DFT results

Calculations on an O atom (neighbours Ga at 1.84 Å (which has 4 O), Ga at 1.85 Å (4 O), Zn at 1.93 Å (4 O); 3.76 Å from the defect) at an O vacancy (charge +2; the missing O was bonded to 2 Ga and 1 Zn; nearest metals Ga at 1.9 Å, Zn at 2.0 Å, Ga at 2.7 Å, Ga at 3.3 Å and Zn at 3.4 Å) in amorphous gallium zinc oxide with an atomic Ga:Zn ratio of 1:1 with LAK on r2SCAN geometries (remark: such values missed their lab check; a learned potential made the glass) yield a ¹⁷O quadrupole coupling constant (C_Q) of 3.79 MHz and an asymmetry parameter η of the electric field gradient tensor of 0.08.